{"formula": "wurtzite GaN alloyed with Zn and Sn at 8.33% and 8.33% of the cation sites, respectively", "case": "stress-free, Ga40Zn4Sn4N48 SQS supercell, one configuration", "xc": "r2SCAN+rVV10", "mean Born effective charge of Ga (perpendicular to c) [e]": 2.66, "mean Born effective charge of Ga (along c) [e]": 2.79, "mean Born effective charge of Zn (perpendicular to c) [e]": 1.92, "mean Born effective charge of Zn (along c) [e]": 2.07, "mean Born effective charge of Sn (perpendicular to c) [e]": 3.27, "mean Born effective charge of Sn (along c) [e]": 3.48}
{"formula": "niobium mononitride (NbN)", "sg": "P-6m2, no. 187", "case": "vacancy-mediated migration of Mo, occupying the Nb lattice site, associated with a missing Nb atom", "xc": "r2SCAN", "remark": "not checked against measurements; activation energies built on it missed their lab check", "migration barrier (along [001]) [eV]": 3.26, "upper bound on the migration barrier (in all three dimensions) [eV]": 3.54, "top of the highest hop in which the guest moves (above the lowest guest-vacancy pair) [eV]": 1.87}
{"formula": "Al2O3/Al0.25Ga0.75N(0001) stack", "case": "O atom (bonded to 3 Al at 1.73 to 1.89 Å; 2.7 Å from the defect's centre; 5.2 Å into the amorphous Al2O3 from the interface at the Ga face (0001) of Al0.25Ga0.75N) at an O vacancy (charge +2; 3.2 Å into the amorphous Al2O3 from the interface at the N face (000-1) of Al0.25Ga0.75N) in a stack", "xc": "HSE06", "remark": "one small model of the interface; the glass has partly ordered; includes a wider rearrangement of the stack; atoms move off their sites", "intrinsic-atomic-orbital (IAO) charge of O (ground state) [e]": -0.89}
{"formula": "pentamolybdenum trisilicide (Mo5Si3)", "sg": "I4/mcm, no. 140", "case": "Si_Mo–V_Mo defect complex", "xc": "PBEsol + transition-state theory with r2SCAN vibrations", "remark": "the same calculation in r2SCAN missed its lab check on diffusion in compounds", "log10 of the defect's own diffusion coefficient in cm²/s at 300 °C (along c)": -22.6}
{"formula": "an isolated pair of neutral Be and As atoms", "case": "lowest electronic state found", "xc": "scalar-relativistic r2SCAN", "highest occupied orbital energy (0.8 Å apart) [eV]": -6.18, "highest occupied orbital energy (0.9 Å apart) [eV]": -6.13, "highest occupied orbital energy (1 Å apart) [eV]": -6.19, "highest occupied orbital energy (1.1 Å apart) [eV]": -6.34, "highest occupied orbital energy (1.2 Å apart) [eV]": -6.35, "highest occupied orbital energy (1.3 Å apart) [eV]": -5.97}
{"formula": "TaCl5 adsorbed on amorphous Si3N4 with 4.3 NH2 and 4.3 NH per nm²", "case": "coverage 0.86 per nm², intact", "xc": "rev-vdW-DF2//r2SCAN+rVV10", "remark": "not checked against measurements; one small patch, and a learned potential made the glass; the surface is metastable, as it has a lower form; a bond of the surface opens", "adsorption energy (negative if bound) [eV]": -1.79}
{"formula": "SiO2(101) (α-cristobalite, 4.9 single silanols/nm²)", "case": "band of the bend of CH bonded to two C and Hf (the 2nd highest in wavenumber of 6 such; one mode per cell) at the reacting site after the step O-H* + HfCp(NMe2)3 → O-Hf(C5H5)(NMe2)2* + HNMe2, 1.6 nm² supercell", "xc": "rev-vdW-DF2", "remark": "such values missed their lab check in r2SCAN+rVV10; the product may have lower forms", "harmonic wavenumber [cm-1]": 1252}
{"formula": "interstitial H near the interface of nitrided SiO2 on 4H-SiC(11-20)", "case": "3.8 Å into the amorphous SiO2 from interface 2, bonded to 1 N at charge +1, bonded to 1 Si at charge -1", "xc": "r2SCAN", "remark": "one site in one model; its depth differs with its charge; the same calculation in HSE06 missed its lab check", "transition level above valence band of 4H-SiC (+1/-1) [eV]": 1.98}